Calculated properties

When the Ge_Si–C_Si center in alpha-quartz silicon(IV) oxide (net spin 1 μB at charge -1 and 0 μB at charge -2) is calculated with HISS (remark: one charge is never the lowest (negative U); the same atoms are lower as another defect; this method missed its lab check), the E(−1/−2) - E_VBM is 7.18 eV and the E_CBM - E(−1/−2) is 1.80 eV.
We ran r²SCAN+rVV10 on the removal of one surface atom as NH3(g) on GaN(10-10) (initially clean) + 6.1 HBr(ads) per nm² (0.99 nm² cell) (remark: not checked against measurements; an upper bound) and found that its energy cost of removal at the easiest site found, with any ligands abstracted from the surface is 3.89 eV.
We ran r²SCAN on HSE06 geometries on the Y_Hf–Y_Hf center in monoclinic hafnium(IV) oxide (charge -1, spin 1/2, about C1 symmetry, nucleus: O with 2 Hf at 2.00 to 2.09 Å and 1 Y at 2.17 Å, 2.82 Å from the atom with the most spin) (remark: a lower, rearranged state exists; in a test radical the isotropic part was over 25% off the all-electron value) and found that its isotropic hyperfine interaction with the oxygen-17 nucleus is -7.80 MHz and its anisotropic ¹⁷O hyperfine coupling constant b (A∥ = a + 2b) is -6.93 MHz.
We ran PBEsol on HSE06 geometries on the O_i–W_Hf center in ordered Hf0.5Zr0.5O2 (space group Pc) (polar orthorhombic phase, Hf and Zr in alternate (001) planes, charge +1, spin 1/2, about C1 symmetry, nucleus: Zr with 8 O at 2.13 to 2.46 Å, 4.4 Å from the atom with the most spin) (remark: hardly checked against measurements for such a metal; this charge is never the stable one; the isotropic part lacks core polarization) and found that its ⁹¹Zr dipolar hyperfine term T (A∥ = a_iso + 2T) is -2.89 MHz.
We ran r²SCAN with semicore states on an O atom (bonded to 2 In and 2 Ga at 1.89 to 2.31 Å) in In-Ga-O in the amorphous phase (In:Ga at. ratio 2:1) (defect-free, quenched sample 6) (remark: such values missed their lab check; a learned potential made the glass) and found that its NQCC C_Q for ¹⁷O is 2.44 MHz.
We ran LDA on perovskite LaLuO3 ((111) film at +2% biaxial strain, space group P21/c, pseudocubic axes a ≤ b ≤ c, single domain at 0 K and fixed strain) (remark: not checked against measurements) and found that its avg. static dielectric constant κ is 30.1, its out-of-plane static κ is 31.3, its zero-frequency relative permittivity along a is 27.5, its b-axis static k value is 27.5 and its static permittivity ε_c is 35.1.
When an unsupported (101) nanosheet comprising 6 cationic layers of t-Hf0.5Zr0.5O2 (P42/nmc) (indexed on a 3.6 × 3.6 × 5.2 Å cell, Hf and Zr in alternate planes, bare, doped with 1 Mg for Hf and 1 O vacancy per 45 Å² cell, dopants in the outermost cation layer) is calculated with one-shot HSE06 on r²SCAN+rVV10 orbitals and geometries (remark: not checked against measurements; the doped film is only metastable; the k-mesh can miss a band edge), the IE (dopant-side face) is 7.26 eV, the ionization energy at the surface far from the dopants is 7.48 eV, the E_vac − E_CBM at the surface near the dopants is 2.04 eV, the electron affinity (EA) at the face farther from the dopants is 2.26 eV and the calculated energy gap (counting any surface states) is 5.22 eV.
We ran optB86b-vdW on r²SCAN geometries on interstitial Al in TaN (space group P-62m) (remark: not checked against measurements; may not be converged with the cell's size) and found that its heat of solution of Al from bulk aluminum is 7.80 eV.
When the gas-phase ligand exchange MoH2(O)Cl2 + SiH4 → MoH3(O)Cl + SiH3Cl is calculated with PW6B95-D3(BJ) on a saddle from the learned potential OrbMol-v2 (remark: not checked against measurements; DFT didn't confirm this saddle), the singlet TS electronic energy with respect to the isolated reactants is 66.0 kJ mol⁻¹.
When c-Si (Fd-3m) at a substitutional Be doping level of 3.9×10²⁰ cm⁻³ (atomic fraction 0.781%) (periodic array of neutral dopants, at the undoped r2SCAN lattice, no spin-orbit coupling) is calculated with HSE06 on r²SCAN geometries (remark: not checked against measurements), the no. of itinerant holes per dopant atom is 2 and the calculated E_g (undoped host) is 1.143 eV.
When a Ga atom (bonded to 5 O; 3.91 Å from the defect) (the higher in shift of 2 such) at an O vacancy holding one H (charge +1; as H on metal; the missing O was bonded to 3 Ga; nearest metals Ga at 1.7 Å, Ga at 1.9 Å, Ga at 2.8 Å, Ga at 2.9 Å and Ga at 3.2 Å) in Ga2O3 in the amorphous phase is calculated with r2SCAN (remark: not checked against measurements; a learned potential made the glass; without the cell's charged background, about 0.2 eV higher per unit of positive charge; with the core hole its sign may differ), the Ga 1s XPS binding energy shift (initial-state approximation) referenced to the mean of all Ga sites in the defect-free film is 0.14 eV and the initial-state Ga 1s core-level binding energy shift relative to the same atom in the defect-free structure is 0.06 eV.
When the Ti_Si defect near the polar-face SiO2/4H-SiC interface (1.3 Å into the amorphous SiO2 from interface 2, the C face, (000-1), of 4H-SiC against SiO2, at a site bonded to 1 C + 3 O, Fermi level at the VBM of 4H-SiC, against hcp Ti and Si) is calculated with HISS (remark: one site in one model; a hybrid's energy for a metal is a doubtful reference; not checked against measurements), the formation energy, charge state 0 is 0.49 eV and the formation energy, charge state -1 is 4.11 eV.
When the transition state of the gas-phase protolysis PtF5I + HI → PtF4I2 + HF (triplet path, step 2 of 2) is calculated with ωB97X-D3(BJ), the Pt–F distance (bond broken in the reaction) is 3.26 Å, the Mayer bond index of the Pt-F bond that the reaction cleaves is 0.04, the H–I distance (bond broken in the reaction) is 3.19 Å, the Mayer bond index of the H-I bond that the reaction cleaves is 0.00, the distance between the Pt and I atoms that become bonded in the reaction is 2.87 Å and the bond order (Mayer) of the Pt–I bond formed on going from reactants to products is 0.16.
We ran harmonic transition-state theory on optB88-vdW//rev-vdW-DF2 on the cleavage of CH3CH2CH2C* into CH3CH2CHC* and H* on the Al/Cu-terminated (101) surface of θ-phase CuAl2 (remark: the same calculation in rev-vdW-DF2 missed its lab check on barriers) and found that its log10 of the forward rate constant in s⁻¹ at 200 °C is 3.6, its log10 of the forward rate constant in s⁻¹ at 300 °C is 5.2, its log10 of the forward rate constant in s⁻¹ at 400 °C is 6.4 and its common logarithm of the rate constant of the back reaction in s⁻¹ per site, at 300 °C and unit coverages is 3.8.
We ran optB88-vdW//rev-vdW-DF2 on Ta(CH3)3Cl2(ads) → Ta(CH2)(CH3)2Cl2(ads) + H(ads) on Al3Ta(110) (Al termination, Cl precoverage 7.2 nm⁻²) (1.4 nm² cell) (remark: the same calculation in rev-vdW-DF2 missed its lab check on clean surfaces' barriers; the layer has a lower arrangement that the search missed; the surface itself rearranges; counts from the reactant's rearranged layer; may include a further rebuilding of the surface; a lower path may have been missed) and found that its E_TS − E(gas-phase reactant) is 0.78 eV.
When the V_O–Ti_Zr center in monoclinic zirconium(IV) oxide (charge +1, spin 1/2, on the O site with 3 Zr at a mean 2.09 Å, about C1 symmetry, nucleus: O with 1 Ti at 2.09 Å and 3 Zr at 2.16 to 2.30 Å, 2.09 Å from the atom with the most spin) is calculated with r²SCAN on HSE06 geometries (remark: in a test radical the isotropic part was over 25% off the all-electron value), the isotropic hyperfine interaction with the oxygen-17 nucleus is 1.76 MHz and the anisotropic ¹⁷O hyperfine coupling constant b (A∥ = a + 2b) is -1.42 MHz.
When Au on Si's site in 3C-SiC (space group F-43m) (net spin 2 μB at charge +1 and 3 μB at charge 0) is calculated with HSE06 (remark: from an extrapolated curve; such barriers missed their lab check, and real ones can be far lower), the classical hole capture barrier at charge 0 from the configuration coordinate diagram is 0.15 eV.
When a Zn atom (bonded to 5 O; 3.46 Å from the defect) at interstitial H (charge -1; as H on metal; nearest metals In at 1.9 Å, In at 2.0 Å, In at 2.2 Å, In at 3.0 Å and Zn at 3.3 Å) in In-Zn-O in the amorphous phase (In:Zn at. ratio 2:1) is calculated with r2SCAN (remark: such values missed their lab check; a learned potential made the glass; usually not the lowest form at this charge; includes a lasting rearrangement of the glass), the zinc-67 quadrupolar coupling C_Q is 9.6 MHz and the EFG tensor asymmetry is 0.81.
We ran rev-vdW-DF2 on SiCl4(ads) → SiCl3(ads) + Cl(ads) on TaSi2(10-12) (Si termination, F precoverage 15.7 nm⁻²) (1.53 nm² cell) (remark: this method missed its lab check on clean surfaces' barriers; the layer has a lower arrangement that the search missed; the barrier may be far too high, as the path may not begin at the reactant's lowest pose; the surface itself rearranges; counts from the reactant's rearranged layer; the top may be too high, as its layer is in a higher form than the reactant's; the search may have missed a lower arrangement of the layer; may include a further rebuilding of the surface) and found that its E_TS − E(gas-phase reactant) is 1.76 eV.
We ran optB88-vdW//rev-vdW-DF2 on the reaction Ni(iPr-amd)2* → Ni(CH3CH(CH3)NC(CH3)NC(CH3)CH3)(iPr-amd)* + H* on Al/Ni-terminated NiAl(110) precovered with 1.8 CH3CH(CH2)CH3 per nm² (1.64 nm² cell, iPr-amd: N,N'-diisopropylacetamidinate) (remark: the same calculation in rev-vdW-DF2 missed its lab check on clean surfaces' barriers; the clean surface was searched harder than the layer; it binds differently on the clean surface) and found that its TS energy shift, covered minus clean surface, gas-referenced is 0.12 eV.
When a Sr_Ge center in orthorhombic germanium(II) selenide is calculated with r²SCAN+rVV10 with HSE06 band edges, the only stable charge state is 0.00 e.
When the aqueous reaction H3PO4 + Hf(OH)3(OHfF2(OH)) → P(O)(OH)2(OHfF2(OH)) + Hf(OH)4 (undissociated molecules at 1 mol/L in pure water, no explicit solvent) is calculated with PBE0-D3(BJ)/SMD//B3LYP-D4 (remark: checked against only a few measurements), the Gibbs free energy of reaction at 25 °C is -9.4 kJ mol⁻¹.
When the etch step F2(g) → F (on a further Ge) + F (on a further H), with the surface's Ge-Ge and Ge-H parted, which frees HF, with the surface's Ge-Ge formed (the first reaction of F2 near the Ge-Ge back bond of (*Ge)(*GeH)GeF2; once the site has reacted with 1 HF) on H-terminated Ge(110) (one H per surface Ge atom) (1.36 nm² cell) is calculated with r²SCAN+rVV10 (remark: its k-points omit Γ, so the gap may be too wide), the highest occupied level of the slab relative to the vacuum level before reaction is -5.24 eV and the energy of the lowest unoccupied state of the initial slab, referenced to vacuum is -3.19 eV.
When the etch step Cl2(g) → Cl (held as an anion, near the surface but with no covalent bond to it) + Cl (on the site's neighbour Si), with the surface's Si-Si parted, and Si-H formed (the first reaction of Cl2 near the Si-Si chain bond of (*Si)(*SiH)2SiH) on H-terminated Si(110) (one H per surface Si atom) (1.25 nm² cell) is calculated with HSE06-D3(BJ)//r²SCAN+rVV10 (remark: its k-points omit Γ, so the gap may be too wide), the calculated band gap of the thin slab before the reaction step, including surface states is 2.51 eV, the highest occupied level of the slab relative to the vacuum level before reaction is -5.54 eV, the energy of the lowest unoccupied state of the initial slab, referenced to vacuum is -3.03 eV and the calculated HOMO–LUMO gap of the thin slab at the transition state, including surface states is 1.65 eV.